{"compound": "Sc2TeSe", "space_group": "P4/mmm", "method": "rSCAN", "DOS within ~0.2 eV of EF [states/eV per atom]": 0.699, "average electron speed at the Fermi level [10⁵ m/s]": 5.544}